Q: What does r2SCAN+rVV10 give for GaMe3 adsorbed on Si0.5Ge0.5(100)-(2×1), with one Cl on each dimer atom (coverage 0.82 per nm², intact) (remark: one random arrangement of the alloy; at best metastable, as a reacted form is lower in r2SCAN+rVV10)?
A: The adsorbate charge state from Bader charge analysis (net charge, electron gain negative) is 0.00 e and the vacuum level shift ΔE_vac due to adsorption is 0.12 eV.